{"formula": "SiH(NMe2)3 adsorbed on α-cristobalite SiO2(101) with 4.9 Si-CH3 per nm²", "case": "coverage 0.61 per nm², intact", "xc": "ωB97M-V//r2SCAN+rVV10", "remark": "not checked against measurements", "adsorption energy (negative if bound) [eV]": -0.69}
{"formula": "HCHO adsorbate on non-crystalline HfO2 with an areal density of 6.7 OH groups per nm²", "case": "coverage 0.84 per nm², intact", "xc": "RPBE-D3//r2SCAN+rVV10", "remark": "not checked against measurements; one small patch, and a learned potential made the glass; at best metastable, as a reacted form is lower in r2SCAN+rVV10; a bond of the surface opens", "adsorption energy (negative if bound) [eV]": -0.59}
{"formula": "N2H4 adsorbed on Mo(321)", "xc": "RPBE//rev-vdW-DF2", "remark": "the same calculation in rev-vdW-DF2 missed its lab check", "adsorption energy (negative if bound) [eV]": -1.14, "formation energy (against NH3(g) and H2(g)) [eV]": 0.88}
{"formula": "SiMe2(NMe2)2 adsorbed on fluorinated α-Al2O3(0001), with 15.3 bridging F per nm²", "case": "coverage 0.73 per nm², intact", "xc": "rev-vdW-DF2//r2SCAN+rVV10", "remark": "not checked against measurements", "adsorption energy (negative if bound) [eV]": -0.39}